| crystal | space group | system | functional | remark | result |
|---|---|---|---|---|---|
| Cd1 S6 Zn5 | P3m1 | S-site Cl (ClS) (site 1 of 6), 1 out of 18 | vdW-DF-cx | doubtful: it includes the strain energy of another functional's geometry | substitutional energy 1.54 eV |
| Ge1 Hf1 O8 Si1 Sn1 | Cm | - | GGA-PBE | - | E_f -2.22 eV/atom |